{"formula": "CrO3", "sg": "Ama2", "case": "Cl_O (site 2 of 3), 1 in 24", "xc": "PBE+D3(BJ)", "lattice constant a [Å]": 5.787, "lattice constant b [Å]": 8.800, "lattice constant c [Å]": 4.731, "mean distance from the doped site to its nearest neighbour [Å]": 2.149, "change in volume per atom [%]": 3.373}
{"formula": "NiPdGeSi(100) surface", "sg": "Pmn2_1", "case": "3.4 Å film", "xc": "DFT (PBEsol)", "surface energy [J/m²]": 1.5}
{"formula": "TaN(10-10) surface", "sg": "P6_3/mmc", "case": "7.6 Å film", "expt.": "TaN (phase not stated): work function = 4.3 eV (film, approximate, gate metal)", "xc": "DFT (PBE)", "work function [eV]": 4.4}
{"formula": "α-LiFeO2-type InLiO2(110) surface", "case": "4.6 Å film", "xc": "DFT (r2SCAN)", "ionization energy [eV]": 5.2}
{"formula": "AlSb(110) surface", "case": "6.6 Å film", "xc": "DFT (PBE)", "surface energy [J/m²]": 0.6}
{"formula": "Ni3Al4", "sg": "C2/m", "case": "(001) surface, 18.6 Å film", "xc": "DFT (PBEsol)", "surface energy [J/m²]": 2.3}
{"formula": "BiSb5Te9", "sg": "Cm", "case": "freestanding sheet, 1 layer", "xc": "HSEsol", "electron affinity [eV]": 4.3}
{"formula": "Al6As2PSb3", "sg": "P31m", "xc": "DFT (PBEsol)", "lattice constant a [Å]": 7.186, "lattice constant c [Å]": 6.849}
{"formula": "Al2CuTi(110) surface", "sg": "P4/mmm", "case": "8.1 Å film", "xc": "DFT (PBE)", "density of states within about 0.2 eV of the Fermi level [states/eV per atom]": 0.579}
{"formula": "orthorhombic CsPbBr3", "sg": "Pnma", "case": "(010) surface, 9.1 Å film", "xc": "DFT (PBEsol)", "electron affinity [eV]": 2.7}
{"formula": "Li2Ba2CS(11-20) surface", "sg": "P-6m2", "case": "6.2 Å film", "xc": "PET-MAD-S 1.6 (machine-learned potential)", "surface energy [J/m²]": 0.5}
{"formula": "alpha-TiCl3", "sg": "R-3", "case": "freestanding sheet, 1 layer", "xc": "hybrid DFT (HSE06)", "remark": "doubtful: this k-mesh is coarse for a metal", "electron affinity [eV]": 4.3}
{"formula": "Pt2GeSi(100) surface", "sg": "Pmma", "case": "4.9 Å film", "xc": "DFT (PBEsol)", "density of states within about 0.2 eV of the Fermi level [states/eV per atom]": 0.179}
{"formula": "SnKP", "sg": "P6_3mc", "case": "neutral V_P, 24-atom cell, from the pure elements", "xc": "DFT (PBEsol)", "remark": "doubtful", "formation energy [eV]": 1.7}
{"formula": "PtNi(11-20) surface", "sg": "P-6m2", "case": "9.4 Å film", "xc": "PET-OMat-S (machine-learned potential)", "surface energy [J/m²]": 2.2}
{"formula": "B1 AlN(001) surface", "case": "10.1 Å film", "expt.": "AlN (phase not stated): electron affinity = 1.9 eV (clean surface, approximate)", "xc": "DFT (PBE)", "electron affinity [eV]": 1.2}
{"formula": "Ge2SnSi3N8", "sg": "Cm", "xc": "PET-OMat-S (machine-learned potential)", "shear modulus (Hill average) [GPa]": 181.6, "Young's modulus (Hill average) [GPa]": 429.1, "highest zone-centre vibration of the computed cell [cm⁻¹]": 840.4, "energy of mixing from GeSi2N4 and GeSn2N4 in the R3m structure [meV/atom]": 103.2}
{"formula": "NbTi2N3", "sg": "I4/mmm", "xc": "DFT (PBEsol)", "volume [Å³ per atom]": 10}
{"formula": "Ge3Si3N8", "sg": "R-3m", "xc": "PBE0@PBE", "calculated widest gap near the Fermi level [eV]": 3.510, "calculated gap between filled and empty levels [eV]": 3.510}
{"formula": "Zn2MnTe3", "sg": "Cm", "case": "I_Te (next to 2 Mn and 2 Zn), 1 in 18", "xc": "DFT (r2SCAN)", "remark": "doubtful", "net spin moment of the cell [μB]": 0.054, "largest spin moment on one atom [μB]": 4.309}
{"formula": "NbWMo", "sg": "Fmm2", "case": "(010) surface, 9.0 Å film", "xc": "DFT (PBE)", "work function [eV]": 4.7}
{"formula": "Ge2Sb2Te5(010) surface", "sg": "Cm", "case": "6.0 Å film", "xc": "PBE+rVV10L", "remark": "doubtful: it includes the strain energy of another functional's geometry", "surface energy [J/m²]": 0.2}
{"formula": "MgO(110) surface", "case": "4.5 Å film", "expt.": "MgO (Fm-3m): surface energy = 1.2 J/m² (experimental)", "xc": "DFT (r2SCAN)", "remark": "doubtful: it includes the strain energy of another functional's geometry", "surface energy [J/m²]": 2.6}
{"formula": "HfZr2Se6", "sg": "P-1", "case": "Ta substituting for Hf, 1 in 4", "xc": "PBE+D3(BJ)", "calculated gap between filled and empty levels [eV]": 0.000}
{"formula": "HgCdSeTe(11-20) surface", "sg": "R3m", "case": "4.5 Å film", "xc": "MACE-MPA-0 (machine-learned potential)", "surface energy [J/m²]": 0.1}
{"formula": "Fe3Co2Ir2In", "sg": "Pmmm", "xc": "DFT (PBEsol)", "density of states within about 0.4 eV of the Fermi level [states/eV per atom]": 0.782, "spin polarisation near the Fermi level [%]": -48.20, "largest spin moment on one atom [μB]": 2.901, "energy of mixing from Fe3Ir4In and Fe3Co4In in the Pmmm structure [meV/atom]": -7.689}
{"formula": "GaB6As", "sg": "C2", "case": "neutral O_i, 32-atom cell, from the pure elements", "xc": "PBE+D3(BJ)", "remark": "doubtful: it includes the strain energy of another functional's geometry", "formation energy [eV]": -1.1}
{"formula": "Ni3CoSi8", "sg": "Pmmm", "case": "Sb_Si (next to 1 Co and 3 Ni), 1 in 16", "xc": "optB88-vdW", "remark": "doubtful: it includes the strain energy of another functional's geometry", "substitution energy [eV]": 1.7}
{"formula": "β-Nb2N(10-10) surface", "case": "18.2 Å film", "xc": "revPBE", "work function [eV]": 3.2}
{"formula": "rutile (TiO2)", "case": "(100) surface plane, 9.2 Å film", "expt.": "bulk TiO2 (rutile, P42/mnm): band gap = 3.0 eV (bulk)", "xc": "HSEsol", "calculated band gap [eV]": 4.0}
{"formula": "Zn3MgO4", "sg": "Pm", "xc": "WC", "electron effective mass [electron masses]": 0.21}
{"formula": "B1 PbS(001) surface", "case": "14.9 Å film", "expt.": "PbS (Fm-3m): ionisation energy = 5 eV (photoemission threshold)", "xc": "DFT (r2SCAN)", "ionization energy [eV]": 4.4}